## α-AgGaO2 [R-3m]
r2SCAN results
min. optical phonon freq. at Γ (imag. as negative): 80.48 1/cm

## AcLuTe3 [Cmcm]
MACE-MPA-0 (machine-learned potential) results
bulk modulus: 43 GPa

## AlLaPtAu [R3m]
PBEsol results
E_form: -0.9 eV atom⁻¹

## Ga2GeTe4 [C2/m]
TM results
DOS near E_F (about ±0.2 eV): 0.273 states/eV per atom